crystal  space group  system  theory  remark  result
magnesium oxide  -  Ni at the Mg position, charge 0, spin 1, about Oh symmetry, nucleus: Ni with 6 O at 2.11 Å, part of the defect and with the most spin  HSE  not checked against measurements  C$_Q$(⁶¹Ni) 0.00 MHz
rutile germanium dioxide  P4$_2$/mnm, No. 136  Ni at the Ge position, charge -2, spin 1, about D2h symmetry, nucleus: Ni with 6 O at 1.99 to 2.01 Å, part of the defect and with the most spin  HSE  not checked against measurements  C$_Q$(⁶¹Ni) -1.35 MHz; quadrupolar asymmetry parameter η$_Q$ 0.57